- YB<sub>12</sub>(111) (Fm-3m)/Na<sub>2</sub>Te(111) (Fm-3m) interface: r²SCAN+rVV10 with HSE06 band edges (remark: this method failed a lab check: a barrier's change between two metals on one substrate) E<sub>c</sub> − E<sub>F</sub> at the interface 2.02 eV, E<sub>F</sub> − E<sub>v</sub> at the interface 0.698 eV
- CaSO<sub>4</sub>(100) (Cmcm)/SnO<sub>2</sub>(110) (P4<sub>2</sub>/mnm) heterojunction: r²SCAN+rVV10 with HSE06 band edges valence band step from SnO<sub>2</sub> to CaSO<sub>4</sub> -0.358 eV, conduction band step from SnO<sub>2</sub> to CaSO<sub>4</sub> 5.01 eV